DFT results

Task: estimate the B2GP-PLYP-D3(BJ)//ωB97X-D3(BJ) result for dissociative electron attachment to gas-phase GeO(OH) producing GeO⁻ and OH (remark: not checked against measurements).
Answer: minimum energy thermochemically required for the reaction at 0 K 1.19 eV

Task: estimate the CCSD(T)//ωB97X-D3(BJ) result for the gas-phase dissociative electron attachment e⁻ + InMe2(OSiH3) → InMe(OSiH3)⁻ + CH3 (remark: not checked against measurements).
Answer: minimum energy thermochemically required for the reaction at 0 K 0.56 eV

Task: estimate the r2SCAN-D4//ωB97X-D3(BJ) result for the gas-phase dissociative ionization e⁻ + GeF4(py) → GeF3(py)⁺ + F + 2 e⁻ (py: pyridine) (remark: not checked against measurements).
Answer: minimum energy thermochemically required for the reaction at 0 K 11.47 eV

Q: What does PBE0-D3(BJ)//ωB97X-D3(BJ) give for the appearance of H⁺ from gaseous NHCl under electron impact (co-products: NCl + 2 e⁻) (remark: not checked against measurements)?
A: The minimum energy thermochemically required for the reaction at 0 K is 16.86 eV.

Task: estimate the CCSD(T)//ωB97X-D3(BJ) result for the gas-phase dissociative electron attachment e⁻ + ZnH(SiMe3) → Zn(SiMe3)⁻ + H (remark: not checked against measurements).
Answer: minimum energy thermochemically required for the reaction at 0 K 2.30 eV

Task: estimate the B2GP-PLYP-D3(BJ)//ωB97X-D3(BJ) result for the gas-phase dissociative ionization e⁻ + ZnCl2(thf) → ZnCl2 + THF⁺ + 2 e⁻ (thf: tetrahydrofuran) (remark: not checked against measurements).
Answer: minimum energy thermochemically required for the reaction at 0 K 10.17 eV

Task: estimate the PBE0-D3(BJ)//ωB97X-D3(BJ) result for the gas-phase dissociative ionization e⁻ + Rh(allyl)(CO) → Rh(CO) + allyl⁺ + 2 e⁻ (remark: not checked against measurements).
Answer: minimum energy thermochemically required for the reaction at 0 K 11.00 eV

Task: estimate the CCSD(T)//ωB97X-D3(BJ) result for the gas-phase EI fragmentation WOBr3 + e⁻ → [WBr3]⁺ + O + 2e⁻ (remark: not checked against measurements; some of this molecule's thresholds have a large triples correction; a ground state's spin is unsure).
Answer: minimum energy thermochemically required for the reaction at 0 K 15.08 eV

Q: What does r2SCAN-D4//ωB97X-D3(BJ) give for the gas-phase dissociative ionization e⁻ + Rh(thd)(CO) → Rh(CO) + thd⁺ (rearranged) + 2 e⁻ (thd: 2,2,6,6-tetramethyl-3,5-heptanedionato) (remark: not checked against measurements)?
A: The minimum energy thermochemically required for the reaction at 0 K is 9.85 eV.

Q: What does PBE0-D3(BJ)//ωB97X-D3(BJ) give for the gas-phase dissociative ionization e⁻ + SnH2(NH2) → SnH(NH2) + H⁺ + 2 e⁻ (remark: not checked against measurements)?
A: The minimum energy thermochemically required for the reaction at 0 K is 15.13 eV.

Q: What does r2SCAN-D4//ωB97X-D3(BJ) give for e + RuBr$_4$ → Br + RuBr$_3$+ + 2e (dissociative ionization, gas phase) (remark: not checked against measurements; a ground state's spin is unsure)?
A: The minimum energy thermochemically required for the reaction at 0 K is 11.09 eV.

Q: What does ωB97M-V//ωB97X-D3(BJ) give for the electron-impact fragmentation of SiHFClI gas into the cation SiHFCl⁺ and the atomic anion I⁻ (remark: not checked against measurements)?
A: The minimum energy thermochemically required for the reaction at 0 K is 8.23 eV.

Task: estimate the B2GP-PLYP-D3(BJ)//ωB97X-D3(BJ) result for the gas-phase dissociative electron attachment e⁻ + AlMe(OH) → AlMe + OH⁻ (remark: not checked against measurements).
Answer: minimum energy thermochemically required for the reaction at 0 K 2.26 eV

Task: estimate the B2GP-PLYP-D3(BJ)//ωB97X-D3(BJ) result for the gas-phase dissociative electron attachment e⁻ + CoCp(CO)(N2) → CoCp(CO)⁻ + N2 (remark: not checked against measurements; the double hybrid and the other functionals disagree; a ground state's spin is unsure).
Answer: minimum energy thermochemically required for the reaction at 0 K 0.74 eV

Task: estimate the B2GP-PLYP-D3(BJ)//ωB97X-D3(BJ) result for the AsH(SH) + H⁻ channel of DEA to gaseous AsH$_2$(SH) (remark: not checked against measurements).
Answer: minimum energy thermochemically required for the reaction at 0 K 2.28 eV

Q: What does ωB97M-V//ωB97X-D3(BJ) give for the gas-phase ion-pair formation e⁻ + SiPhCl3 → SiCl3⁻ + Ph⁺ + e⁻ (remark: not checked against measurements)?
A: The minimum energy thermochemically required for the reaction at 0 K is 9.50 eV.

Task: estimate the ωB97M-V//ωB97X-D3(BJ) result for the electron-impact fragmentation of AsH$_2$I gas into the cation AsHI⁺ and the atomic anion H⁻ (remark: not checked against measurements).
Answer: minimum energy thermochemically required for the reaction at 0 K 10.66 eV

Q: What does ωB97M-V//ωB97X-D3(BJ) give for the gas-phase dissociative ionization e⁻ + SiMe(NH2)2 → SiMe(NH2)⁺ + NH2 + 2 e⁻ (remark: not checked against measurements)?
A: The minimum energy thermochemically required for the reaction at 0 K is 10.61 eV.

Task: estimate the CCSD(T)//ωB97X-D3(BJ) result for the gas-phase ion-pair formation e⁻ + SnMe2Br → SnMeBr⁺ + CH3⁻ + e⁻ (remark: not checked against measurements).
Answer: minimum energy thermochemically required for the reaction at 0 K 9.78 eV

Q: What does B2GP-PLYP-D3(BJ)//ωB97X-D3(BJ) give for the gas-phase dissociative ionization e⁻ + SiH2(tBu) → SiH(tBu)⁺ + H + 2 e⁻ (remark: not checked against measurements)?
A: The minimum energy thermochemically required for the reaction at 0 K is 10.60 eV.

Q: What does B2GP-PLYP-D3(BJ)//ωB97X-D3(BJ) give for the gas-phase dissociative ionization e⁻ + AsH2(tBu) → AsH2 + tBu⁺ + 2 e⁻ (remark: not checked against measurements)?
A: The minimum energy thermochemically required for the reaction at 0 K is 9.09 eV.

Task: estimate the r2SCAN-D4//ωB97X-D3(BJ) result for the gas-phase dissociative electron attachment e⁻ + TiCl3(NSi2H6) → TiCl3 + NSi2H6⁻ (remark: not checked against measurements).
Answer: minimum energy thermochemically required for the reaction at 0 K 0.97 eV

Q: What does ωB97M-V//ωB97X-D3(BJ) give for the gas-phase DI process e⁻ + Ge(NH$_2$)$_4$ → 2e⁻ + Ge(NH$_2$)$_3$⁺ + NH$_2$ (remark: not checked against measurements)?
A: The minimum energy thermochemically required for the reaction at 0 K is 9.79 eV.

Q: What does r2SCAN-D4//ωB97X-D3(BJ) give for the gas-phase DI process e⁻ + SiF$_2$(NH$_2$)$_2$ → 2e⁻ + SiF$_2$(NH$_2$)⁺ + NH$_2$ (remark: not checked against measurements)?
A: The minimum energy thermochemically required for the reaction at 0 K is 12.40 eV.